rev-vdW-DF2 gives the reaction Ru(CH2CHCH2)(cod)* → Ru(CH2CHCH2)* + cod* on Ru(0001) (cod: 1,5-cyclooctadiene) (remark: this method puts whole depositions too far uphill) a reaction energy at infinite separation of the adsorbed species of -0.27 eV.